Simulation summary

r2SCAN+rVV10 with HSE06 band edges run on MoO3/ZnPS3 heterobilayer (remark: unreliable, as it has next to no gap) finished: conduction-band edge of MoO3 above that of ZnPS3 = -2.86 eV
r2SCAN+rVV10 with HSE06 band edges run on Bi2Te2S/ZrNBr heterobilayer finished: conduction-band edge of Bi2Te2S above that of ZrNBr = -0.477 eV
r2SCAN+rVV10 with HSE06 band edges run on W0.75Mo0.25Se2/WS2 heterobilayer finished: conduction-band edge of W0.75Mo0.25Se2 above that of WS2 = 0.191 eV
r2SCAN+rVV10 with HSE06 band edges run on HfSSe/HfSeS heterobilayer finished: conduction-band edge of HfSSe above that of HfSeS = -0.0633 eV